DFT results

bare GaN(10-10), reaction Mg(C5H5)2(g) → MgC5H5* + C5H5* (dissociative adsorption; MgC5H5 goes to the N atom and C5H5 to the Ga atom) at two top atoms that face each other across a trough (bare Ga and bare N), 1.32 nm² cell
functional: r²SCAN+rVV10
remark: crowded by its periodic images; the saddle covers only a later part of the step
Bader charge of reacting Ga (TS): 1.60 e
Bader charge of reacting N (TS): -1.77 e
Bader charge of reacting Mg (TS): 1.71 e

clean (2×2)-reconstructed GaAs(111)A surface, reaction Si2H6(g) → SiH3* + SiH3* (dissociative adsorption; SiH3 goes to the Ga atom and SiH3 to the As atom) at two bonded surface atoms (bare Ga and bare As), 1.66 nm² cell
functional: r²SCAN+rVV10
Bader charge of reacting Ga (TS): 0.78 e
Bader charge of reacting As (TS): -0.84 e